Simulation summary

compound  space group  functional  result
Ca2AuGe  P21/m  r2SCAN meta-GGA  Au 5d PDOS per atom integrated over occupied states 9.8; barycentre of the filled part of the Au 5d band referenced to the Fermi energy -4.71 eV; Ge 4s PDOS per atom integrated over occupied states 1.7; barycentre of the filled part of the Ge 4s band referenced to the Fermi energy -8.09 eV; Ge 4p PDOS per atom integrated over occupied states 4.0; barycentre of the filled part of the Ge 4p band referenced to the Fermi energy -1.75 eV
Ni3 O8 P2  P-1  r2SCAN+U  elastic modulus c11 167 GPa; elastic modulus c12 76.6 GPa; elastic modulus c13 71.9 GPa; elastic modulus c22 114 GPa; elastic modulus c23 72.9 GPa; elastic modulus c33 227 GPa
Ca2 Ge1 Rh2  Fdd2  r2SCAN meta-GGA  zz component of the Ge electric-field-gradient tensor in its principal axis system -11.6 ×10²¹ V/m²; η of the EFG at Ge 0.40; magnitude of e²qQ/h at the Ge site 55.0 MHz; highest nuclear quadrupole resonance frequency of germanium 9.06 MHz
beta-Ba2TiO4  -  r2SCAN meta-GGA  elastic modulus c44 31.3 GPa; elastic modulus c55 24.3 GPa; elastic modulus c66 33.9 GPa; elastic modulus c15 -8.0 GPa; elastic modulus c25 -0.9 GPa; elastic modulus c35 3.7 GPa